DFT results

Within rev-vdW-DF2, N2O on CH2CHCH2-precovered Mo(110) (2.7 CH2CHCH2/nm²) (cell cross-section 1.12 nm^2) (remark: this method missed its lab check on clean surfaces; an adsorbed state may be short-lived; it may split as it lands) is found to have a binding energy to the surface (negative if bound) of -3.17 eV.

Within RPBE//rev-vdW-DF2, CH3CH2I on PF3-precovered Ir(111) (2.9 PF3/nm²) (cell cross-section 1.03 nm^2) (remark: the same calculation in rev-vdW-DF2 missed its lab check on clean surfaces) is found to have a binding energy to the surface (negative if bound) of -0.26 eV and a coverage-induced change in adsorption energy from the clean surface (positive if weaker) of -0.11 eV.

CH3 adsorbed on the (10-15) surface of Ru precovered with 2.4 Me-amd per nm² (1.69 nm² cell, Me-amd: N,N'-dimethylacetamidinate) was studied in r²SCAN+rVV10//rev-vdW-DF2 (remark: the same calculation in rev-vdW-DF2 missed its lab check on clean surfaces), where its binding energy to the surface (negative if bound) equals -2.01 eV.

Within optB88-vdW//rev-vdW-DF2, Rh(EtCp)(chd) adsorbed on Rh(111) precovered with 1.3 (EtCp) per nm² (1.57 nm² cell, chd: 1,3-cyclohexadiene) (remark: the same calculation in rev-vdW-DF2 missed its lab check on clean surfaces) is found to have a binding energy to the surface (negative if bound) of -1.33 eV and a coverage-induced change in adsorption energy from the clean surface (positive if weaker) of 0.19 eV.